Simulation summary

- erbium tin oxide (Er2Sn2O7) in Fd-3m, metal: Li, role: anode: r²SCAN mean discharge potential against lithium with a lower cut-off of 0.05 V 0.99 V, lithium storage capacity with a lower cutoff voltage of 0.05 V 647 mAh/g, relative volume change upon reaction with lithium down to 0.05 V 160 %